Calculated properties

Compound; Space group; System; Theory; Remark; Surface energy [J/m2]
(11-20) C1 Hf2 Mg1 surface; R3m; 6.5 Å thick film; HISS; doubtful: it includes the strain energy of another functional's geometry; 2.15
(100) Si2 W1 Zr2 surface; P4/mbm; 10.0 Å thick film; r2SCAN meta-GGA; -; 2.66
(110) Ge1 Ni1 Rh2 surface; Fm-3m; 6.2 Å thick film; MACE-MPA-0 (machine-learned potential); -; 1.54
(001) As1 Cr1 Se1 surface; P2_13; 9.0 Å thick film; r2SCAN meta-GGA; -; 0.83
SrPb2F6; Immm; (110) surface, 10.1 Å film; r2SCAN meta-GGA; -; 0.33
SrTeO4; P2/c; (001) surface, 10.6 Å film; PBEsol+D3(BJ); doubtful: it includes the strain energy of another functional's geometry; 1.07
(110) Cu2 Mg1 S2 Se2 Si1 surface; Fmm2; 5.5 Å thick film; r2SCAN+SOC; doubtful: it includes the strain energy of another functional's geometry; 0.56
(10-10) Cu1 Pd2 Pt3 surface; P-3m1; 7.1 Å thick film; DFT (PBEsol); -; 2.11
(010) Pt2 Ta1 surface; Immm; 9.8 Å thick film; vdW-DF-cx; doubtful: it includes the strain energy of another functional's geometry; 3.53
(001) Au1 Ga5 Ti6 surface; Immm; 17.7 Å thick film; r2SCAN+SOC; doubtful: it includes the strain energy of another functional's geometry; 1.64
(010) As1 In3 S3 surface; Cm; 10.1 Å thick film; DFT (PBEsol); -; 0.42
(11-20) N4 Nb1 Ta2 Zr1 surface; P-6m2; 4.5 Å thick film; SevenNet-l3i5 (machine-learned potential); -; 1.87
(010) Ni2 Pt1 surface; Cmcm; 11.0 Å thick film; PET-OMat-S (machine-learned potential); -; 2.03
CaAuCuGe2; I-4m2; (100) surface, 6.3 Å film; r2SCAN meta-GGA; -; 1.00
Sc7Co2S2; Imm2; (010) surface, 20.3 Å film; r2SCAN meta-GGA; -; 1.96
YSiO; R-3m; (11-20) surface, 7.5 Å film; r2SCAN meta-GGA; -; 1.44
(110) Pd1 Ta1 surface; P4/nmm; 4.6 Å thick film; EAM (force field); -; 1.67
Hf2NbC3; P-3m1; (10-10) surface, 8.4 Å film; r2SCAN meta-GGA; -; 3.69
(11-20) Ag1 Cu2 Ni1 surface; R-3m; 7.9 Å thick film; EAM (force field); -; 1.37
(010) Ca5 O6 Sr1 surface; C2/m; 15.4 Å thick film; DFT (PBEsol); -; 1.65
(010) Fe1 Zn2 surface; Cmcm; 13.9 Å thick film; MACE-MPA-0 (machine-learned potential); -; 0.98
(10-10) Al2 P1 Zr6 surface; P-62m; 13.0 Å thick film; HSE06 hybrid DFT; doubtful: it includes the strain energy of another functional's geometry; 2.08
(10-11) Mn7 Nb6 surface; R-3m; 8.2 Å thick film; BEEF-vdW; doubtful: it includes the strain energy of another functional's geometry; 2.81
Sr3Ga2O6; I4/mmm; (101) surface, 11.3 Å film; r2SCAN meta-GGA; -; 0.93
(10-10) Ca2 Mg3 Zn1 surface; P6_3/mmc; 5.3 Å thick film; MACE-MPA-0 (machine-learned potential); -; 0.60
(110) Mn1 O2 surface; I4/m; 13.7 Å thick film; r2SCAN meta-GGA; not the ground state; 0.92
(11-20) La1 Lu1 O2 surface; R-3m; 8.4 Å thick film; DFT (PBEsol); -; 1.54
(110) Cr4 V1 W3 surface; P4/mmm; 6.3 Å thick film; r2SCAN+rVV10; -; 3.90
MgRuRhSi; F-43m; (110) surface, 8.4 Å film; AM05; doubtful: it includes the strain energy of another functional's geometry; 2.10
(0001) CmCl3 surface; P6_3/m; 10.3 Å thick film; HISS; doubtful: it includes the strain energy of another functional's geometry; 0.37
Ba4N2HBr; R-3m; (11-20) surface, 4.0 Å film; HSE06 hybrid DFT; -; 0.23
(110) Ni2 Pd2 Zn3 surface; R-3m; 10.5 Å thick film; mBEEF; doubtful: it includes the strain energy of another functional's geometry; 1.40